Relaxed structures from a DFT study of O on P's site at the In core of the 90° Shockley partial in InP (F-43m)

They can include metastable forms and reference structures, such as a clean host or a free molecule. Learned potentials proposed many of the starting structures, and made any amorphous part.

The defect in the dipole's cell (In288OP287, charge -1), relaxed in r2SCAN:
576
Lattice="20.4103 -20.5032 0.021 22.9027 20.5032 -0.0398 0 0 16.707" pbc="T T T"
P 21.221 -17.521 0.016
In 23.613 -16.657 0.016
P 16.277 -14.088 0.021
In 18.696 -13.241 0.016
P 11.415 -10.652 0.036
P 18.674 -10.677 0.014
In 13.831 -9.766 0.027
In 21.089 -9.827 0.007
P 21.138 -7.266 0.008
P 28.301 -7.281 -0.002
P 13.873 -7.177 0.025
In 8.95 -6.366 0.022
In 16.331 -6.398 0.014
In 23.549 -6.404 0.001
In 30.7 -6.44 0.014
P 30.766 -3.886 -0.004
P 37.685 -3.919 0
P 8.853 -3.809 0.019
P 16.489 -3.842 0.003
P 23.691 -3.844 -0.003
In 3.971 -2.979 0.018
In 18.934 -2.985 0.007
P 19.298 -0.442 0.037
In 1.119 0.427 0.014
In 21.724 0.44 0
P 36.875 2.937 0.003
P 22.057 2.986 -0.004
In 39.283 3.849 -0.015
In 17.399 3.92 -0.01
In 24.484 3.86 -0.011
P 24.596 6.417 -0.005
P 31.882 6.365 0.038
P 17.447 6.454 -0.001
In 19.841 7.291 -0.007
In 27.022 7.264 0
In 34.305 7.258 0.003
P 12.653 9.789 -0.019
P 19.844 9.838 0.001
P 27.054 9.828 -0.003
In 15.047 10.632 0.024
In 22.241 10.696 -0.008
In 29.474 10.687 0.011
P 22.187 13.251 -0.012
P 29.441 13.252 -0.008
In 17.388 14.041 -0.005
In 24.591 14.106 -0.015
P 24.464 16.662 -0.028
In 19.631 17.5 -0.023
P 3.546 -0.44 0.067
In 14.708 0.616 0.126
In 31.876 3.777 0.098
P 15.006 13.175 0.074
In 33.159 -3.057 0.241
P 33.906 -0.621 0.85
In 12.07 0.823 0.858
P 35.989 -0.596 1.804
P 12.736 -3.576 1.997
P 30.022 -0.495 1.99
In 25.372 0.441 1.992
P 11.416 3.004 2.003
In 6.769 3.878 2.048
In 9.068 7.269 2.036
P 17.621 -17.508 2.105
In 20.027 -16.652 2.105
P 19.912 -14.095 2.101
P 27.09 -14.079 2.075
In 15.023 -13.262 2.109
In 22.316 -13.243 2.095
P 15.033 -10.674 2.106
P 22.287 -10.686 2.092
P 29.456 -10.694 2.077
In 31.864 -9.898 2.083
In 17.462 -9.825 2.105
In 24.686 -9.825 2.09
In 10.217 -9.742 2.127
P 31.85 -7.366 2.084
P 17.518 -7.256 2.111
P 24.722 -7.272 2.087
P 10.233 -7.142 2.119
In 19.947 -6.409 2.098
In 27.124 -6.427 2.082
In 12.652 -6.213 2.087
P 27.224 -3.871 2.073
P 5.238 -3.812 2.117
P 20.098 -3.848 2.105
In 36.517 -3.097 2.105
In 22.525 -2.973 2.084
In 29.621 -3.034 2.079
In 15.288 -2.942 2.062
P 22.923 -0.431 2.066
In 4.777 0.434 2.135
In 40.852 0.443 2.062
P 4.401 2.979 2.078
P 18.479 2.976 2.089
P 25.703 2.989 2.062
In 35.546 3.711 2.096
In 20.885 3.849 2.089
In 28.167 3.82 2.067
In 13.779 3.932 2.056
P 35.506 6.321 2.078
P 20.997 6.406 2.085
P 28.245 6.394 2.081
P 13.84 6.461 2.076
In 30.68 7.248 2.13
In 16.246 7.26 2.092
In 23.403 7.277 2.086
P 16.245 9.802 2.109
P 23.437 9.837 2.084
P 30.71 9.838 2.101
In 18.635 10.666 2.091
In 25.849 10.698 2.085
P 18.584 13.216 2.091
P 25.817 13.261 2.078
In 20.97 14.088 2.078
In 28.233 14.13 2.088
P 20.84 16.641 2.063
In 23.225 17.51 2.057
P 22.855 20.058 2.055
In 34.23 -6.523 2.207
In 7.665 -2.919 2.157
P 7.236 -0.383 2.211
P 15.747 -0.432 2.197
In 18.174 0.43 2.153
P 33.034 2.876 2.234
P 34.168 -3.993 2.359
In 32.353 0.389 2.611
In 28.825 0.422 4.033
In 37.133 0.418 3.998
P 30.644 -4.071 4.15
P 26.431 -0.442 4.13
P 39.615 -0.44 4.1
P 14.854 2.907 4.127
P 7.915 3.048 4.146
In 39.282 3.84 4.148
In 10.284 3.911 4.15
P 10.275 6.448 4.116
P 24.444 16.647 4.149
In 19.647 17.528 4.146
P 21.231 -17.52 4.19
In 23.625 -16.659 4.187
P 16.275 -14.097 4.19
P 23.508 -14.106 4.182
In 25.902 -13.255 4.174
In 18.694 -13.248 4.187
P 11.419 -10.667 4.203
P 18.678 -10.686 4.186
P 25.858 -10.705 4.175
In 28.256 -9.878 4.168
In 13.828 -9.754 4.181
In 21.091 -9.833 4.181
P 21.142 -7.274 4.18
P 28.254 -7.339 4.171
P 13.859 -7.158 4.167
In 30.666 -6.589 4.176
In 16.315 -6.362 4.195
In 23.548 -6.406 4.173
In 9.052 -6.179 4.208
P 23.687 -3.852 4.169
P 37.707 -3.896 4.201
P 16.426 -3.797 4.205
P 9.137 -3.551 4.212
In 3.945 -2.994 4.192
In 18.897 -2.976 4.187
In 26.094 -2.989 4.16
In 11.755 -2.658 4.191
P 3.551 -0.45 4.178
P 19.316 -0.438 4.238
In 1.141 0.431 4.163
In 21.758 0.436 4.173
P 29.355 2.946 4.178
P 22.075 2.985 4.166
P 36.856 2.97 4.169
In 17.263 3.795 4.166
In 24.502 3.855 4.153
P 17.388 6.359 4.178
P 24.616 6.42 4.164
P 31.877 6.357 4.238
In 19.788 7.237 4.171
In 34.307 7.24 4.169
In 12.663 7.287 4.165
In 27.04 7.286 4.164
P 12.645 9.821 4.169
P 19.821 9.795 4.174
P 27.088 9.86 4.167
In 15.054 10.619 4.204
In 22.219 10.673 4.171
In 29.511 10.754 4.179
P 15.026 13.153 4.249
P 22.174 13.231 4.167
P 29.531 13.344 4.167
In 17.391 14.057 4.184
In 24.576 14.092 4.163
In 14.434 0.329 4.262
In 8.449 0.529 4.292
In 31.859 3.768 4.317
In 32.938 -3.116 4.44
O 12.476 -0.592 4.407
P 32.251 -0.638 5.081
In 10.978 0.433 5.561
P 30.175 -0.638 5.937
P 36.14 -0.486 6.147
In 29.589 -3.128 6.225
In 40.847 0.434 6.178
In 25.339 0.456 6.242
P 11.474 2.927 6.159
In 20.877 3.839 6.246
In 13.824 3.866 6.233
In 28.133 3.854 6.24
P 13.837 6.412 6.239
In 9.077 7.261 6.216
In 23.403 7.266 6.249
P 25.81 13.248 6.247
In 28.225 14.115 6.246
P 20.842 16.651 6.238
In 23.23 17.521 6.238
P 22.879 20.071 6.214
P 17.606 -17.514 6.279
In 20.019 -16.662 6.278
P 19.903 -14.102 6.278
P 27.095 -14.086 6.265
In 22.309 -13.251 6.272
In 15.064 -13.22 6.278
P 22.279 -10.693 6.272
P 29.458 -10.698 6.255
P 15.048 -10.646 6.264
In 31.859 -9.877 6.283
In 10.216 -9.756 6.289
In 17.476 -9.816 6.272
In 24.678 -9.833 6.259
P 17.53 -7.255 6.266
P 24.71 -7.281 6.264
P 31.848 -7.342 6.289
P 10.232 -7.162 6.286
In 27.114 -6.454 6.261
In 19.955 -6.408 6.267
In 12.665 -6.281 6.273
P 20.104 -3.852 6.261
P 27.193 -3.903 6.258
P 5.221 -3.833 6.27
P 12.759 -3.686 6.317
In 22.528 -2.979 6.257
In 36.505 -3.028 6.271
In 7.635 -2.914 6.258
In 15.261 -2.922 6.339
P 7.068 -0.411 6.257
P 22.925 -0.439 6.254
In 4.676 0.429 6.274
In 18.066 0.435 6.299
P 4.394 2.983 6.255
P 18.463 2.972 6.253
P 25.685 3.001 6.25
In 35.633 3.841 6.284
In 6.771 3.866 6.251
P 20.994 6.399 6.255
P 28.233 6.418 6.26
P 35.552 6.409 6.262
In 16.234 7.245 6.268
In 30.667 7.27 6.303
P 16.243 9.79 6.289
P 23.435 9.827 6.255
P 30.702 9.849 6.272
In 18.635 10.653 6.262
In 25.848 10.686 6.253
P 18.592 13.202 6.262
In 20.972 14.095 6.253
In 34.24 -6.518 6.352
P 15.593 -0.38 6.412
P 33.214 2.936 6.411
P 34.188 -3.982 6.451
In 33.821 0.441 6.798
P 10.61 -0.451 8.008
In 29.117 0.428 8.166
In 37.348 0.395 8.203
In 25.899 -13.21 8.336
P 25.877 -10.662 8.346
In 28.282 -9.831 8.341
P 13.89 -7.218 8.336
P 23.692 -3.842 8.348
In 26.101 -2.963 8.337
In 11.269 -2.912 8.309
P 19.332 -0.448 8.329
P 26.619 -0.436 8.255
P 39.749 -0.448 8.299
In 21.745 0.441 8.323
P 7.943 2.976 8.322
P 22.062 2.988 8.337
P 29.39 2.973 8.303
P 15.007 3.105 8.338
In 10.315 3.845 8.255
In 24.486 3.862 8.336
In 39.285 3.851 8.336
P 10.27 6.399 8.285
P 24.597 6.419 8.344
In 12.658 7.248 8.326
In 19.837 7.288 8.348
P 12.651 9.786 8.334
P 27.053 9.828 8.349
In 22.241 10.696 8.344
P 22.188 13.252 8.342
P 29.44 13.251 8.345
In 17.39 14.037 8.346
In 24.592 14.107 8.337
P 24.467 16.663 8.324
In 19.634 17.5 8.329
P 21.227 -17.52 8.365
In 23.62 -16.658 8.361
P 16.276 -14.088 8.371
P 23.515 -14.099 8.357
In 18.695 -13.241 8.368
P 11.414 -10.659 8.383
P 18.673 -10.677 8.365
In 13.838 -9.794 8.361
In 21.088 -9.826 8.36
P 21.138 -7.266 8.361
P 28.304 -7.279 8.35
In 8.95 -6.368 8.381
In 16.335 -6.403 8.361
In 23.548 -6.402 8.353
In 30.704 -6.435 8.367
P 30.774 -3.878 8.35
P 37.689 -3.922 8.351
P 8.853 -3.813 8.374
P 16.498 -3.85 8.368
In 3.975 -2.978 8.366
In 18.938 -2.986 8.358
P 3.577 -0.436 8.395
In 1.144 0.429 8.358
In 8.225 0.408 8.358
P 36.876 2.938 8.355
In 31.875 3.775 8.45
In 17.379 3.906 8.353
P 17.445 6.446 8.356
P 31.881 6.363 8.388
In 27.022 7.264 8.352
In 34.303 7.254 8.353
P 19.844 9.837 8.354
In 15.045 10.63 8.377
In 29.472 10.686 8.364
P 15.006 13.173 8.426
In 33.173 -3.063 8.599
In 14.552 0.594 8.568
P 33.918 -0.616 9.211
In 12.069 0.586 9.808
P 35.993 -0.606 10.137
P 12.758 -3.731 10.31
P 30.021 -0.493 10.342
In 25.378 0.441 10.339
P 27.088 -14.058 10.413
In 22.317 -13.242 10.444
P 22.286 -10.685 10.445
P 29.458 -10.7 10.421
In 31.863 -9.897 10.436
In 24.686 -9.825 10.438
P 31.85 -7.364 10.437
P 24.721 -7.27 10.44
In 27.124 -6.425 10.434
In 12.671 -6.309 10.4
P 27.223 -3.869 10.424
In 22.528 -2.97 10.435
In 29.621 -3.032 10.432
In 15.28 -2.935 10.425
P 22.931 -0.429 10.404
In 40.853 0.446 10.409
P 4.398 2.979 10.425
P 11.43 3.022 10.37
P 18.51 2.982 10.436
P 25.704 2.989 10.411
In 35.542 3.711 10.445
In 28.167 3.816 10.419
In 6.755 3.903 10.376
In 13.787 3.942 10.397
In 20.904 3.857 10.435
P 35.504 6.319 10.429
P 21.007 6.413 10.437
P 28.242 6.389 10.433
P 13.845 6.472 10.433
In 9.078 7.26 10.366
In 16.25 7.268 10.443
In 23.41 7.281 10.437
P 23.438 9.84 10.436
In 18.638 10.671 10.443
In 25.85 10.698 10.437
P 18.586 13.22 10.444
P 25.813 13.26 10.431
In 20.972 14.091 10.431
In 28.228 14.126 10.438
P 20.841 16.644 10.417
In 23.226 17.513 10.409
P 22.857 20.061 10.393
P 17.622 -17.504 10.457
In 20.03 -16.65 10.453
P 19.912 -14.094 10.453
In 15.023 -13.266 10.462
P 15.032 -10.681 10.456
In 10.212 -9.765 10.478
In 17.461 -9.831 10.457
P 17.519 -7.262 10.462
P 10.229 -7.176 10.467
In 19.945 -6.408 10.451
P 5.226 -3.817 10.47
P 20.103 -3.847 10.456
In 36.517 -3.111 10.456
In 7.647 -2.923 10.497
P 15.914 -0.45 10.475
In 4.79 0.433 10.471
In 18.282 0.427 10.461
In 30.677 7.238 10.481
P 16.248 9.809 10.461
P 30.703 9.824 10.452
In 34.231 -6.527 10.56
P 7.243 -0.381 10.559
P 33.031 2.875 10.586
P 34.168 -3.997 10.72
In 32.353 0.388 10.972
P 12.335 -0.439 12.187
P 39.598 -0.436 12.442
In 28.821 0.418 12.39
In 37.111 0.418 12.36
P 21.226 -17.519 12.541
In 23.621 -16.659 12.534
P 16.272 -14.094 12.549
P 23.508 -14.105 12.533
In 18.693 -13.248 12.541
In 25.9 -13.248 12.519
P 18.676 -10.686 12.542
P 25.857 -10.699 12.525
In 28.258 -9.879 12.513
In 13.83 -9.772 12.54
In 21.09 -9.832 12.535
P 21.138 -7.272 12.536
P 28.254 -7.34 12.521
P 13.86 -7.185 12.523
In 30.666 -6.588 12.53
In 16.311 -6.377 12.545
In 23.546 -6.406 12.527
P 30.641 -4.069 12.503
P 16.437 -3.812 12.549
P 23.684 -3.849 12.524
In 3.936 -2.99 12.544
In 18.904 -2.973 12.537
In 26.093 -2.988 12.513
In 11.637 -2.897 12.46
P 3.537 -0.447 12.509
P 26.423 -0.44 12.487
In 1.129 0.432 12.507
In 14.717 0.41 12.535
In 21.799 0.437 12.528
P 29.352 2.943 12.532
P 14.928 2.975 12.471
P 22.089 2.988 12.517
P 36.853 2.971 12.519
P 7.872 3.123 12.492
In 17.319 3.837 12.513
In 39.282 3.842 12.502
In 10.269 3.937 12.465
In 24.511 3.855 12.507
P 17.412 6.392 12.529
P 24.618 6.418 12.517
P 10.265 6.475 12.469
In 34.306 7.232 12.524
In 12.659 7.293 12.517
In 19.809 7.256 12.524
In 27.04 7.279 12.518
P 12.647 9.827 12.522
P 19.829 9.81 12.528
P 27.081 9.85 12.52
In 22.225 10.681 12.525
In 29.503 10.732 12.532
P 22.174 13.237 12.52
P 29.509 13.316 12.52
In 17.392 14.058 12.538
In 24.576 14.094 12.516
P 24.438 16.649 12.503
In 19.643 17.53 12.498
P 11.417 -10.678 12.557
In 9.027 -6.24 12.556
P 37.704 -3.894 12.558
P 9.065 -3.63 12.56
P 19.373 -0.443 12.58
P 31.874 6.352 12.591
In 15.055 10.623 12.557
P 15.027 13.156 12.604
In 8.306 0.604 12.686
In 31.855 3.764 12.67
In 32.933 -3.112 12.798
P 32.241 -0.636 13.439
In 10.798 0.587 13.896
P 30.165 -0.642 14.298
P 36.126 -0.484 14.511
In 40.832 0.433 14.528
P 11.434 3.012 14.539
P 17.603 -17.514 14.632
In 20.017 -16.662 14.632
P 19.904 -14.103 14.632
P 27.081 -14.059 14.625
In 22.31 -13.253 14.625
In 15.062 -13.214 14.64
P 22.279 -10.694 14.625
P 29.455 -10.684 14.609
P 15.043 -10.637 14.637
In 31.859 -9.874 14.635
In 10.215 -9.768 14.643
In 17.475 -9.816 14.629
In 24.68 -9.836 14.615
P 17.525 -7.254 14.625
P 24.708 -7.283 14.618
P 31.848 -7.34 14.643
P 10.23 -7.177 14.641
In 27.113 -6.459 14.613
In 19.951 -6.405 14.625
In 12.669 -6.305 14.634
P 27.187 -3.907 14.611
P 5.203 -3.844 14.623
P 20.103 -3.848 14.619
P 12.748 -3.717 14.641
In 29.583 -3.133 14.581
In 22.528 -2.977 14.614
In 36.499 -3.026 14.628
In 7.61 -2.921 14.619
P 6.967 -0.433 14.622
P 22.918 -0.435 14.635
In 4.6 0.427 14.636
In 18.159 0.434 14.647
In 25.336 0.454 14.608
P 4.372 2.984 14.612
P 18.49 2.98 14.605
P 25.683 3 14.609
In 20.899 3.845 14.601
In 35.63 3.839 14.64
In 6.735 3.9 14.602
In 13.819 3.863 14.563
In 28.132 3.851 14.596
P 13.839 6.413 14.588
P 21.003 6.404 14.61
P 28.231 6.415 14.615
P 35.552 6.408 14.618
In 9.065 7.278 14.564
In 16.236 7.251 14.617
In 23.409 7.268 14.604
P 16.244 9.796 14.643
P 23.435 9.828 14.61
P 30.699 9.842 14.627
In 18.636 10.657 14.616
In 25.848 10.682 14.608
P 18.591 13.206 14.618
P 25.804 13.243 14.602
In 20.971 14.098 14.607
In 28.217 14.105 14.6
P 20.839 16.654 14.592
In 23.226 17.524 14.592
P 22.869 20.074 14.562
In 34.239 -6.517 14.706
In 15.256 -2.938 14.658
P 15.709 -0.404 14.724
In 30.666 7.263 14.659
P 34.183 -3.983 14.806
P 33.211 2.938 14.764
In 33.797 0.44 15.162
P 10.456 -0.499 16.241
In 29.115 0.428 16.524
In 11.27 -2.916 16.619
P 26.618 -0.438 16.618
In 37.34 0.39 16.571
In 10.273 3.918 16.618
P 23.512 -14.099 16.715
In 25.896 -13.212 16.708
P 25.875 -10.664 16.707
In 28.279 -9.831 16.699
In 26.1 -2.965 16.694
P 39.745 -0.448 16.656
In 8.117 0.433 16.696
P 7.922 2.998 16.665
P 29.39 2.974 16.66
P 15.015 3.137 16.685
P 10.259 6.45 16.651
In 12.664 7.253 16.675
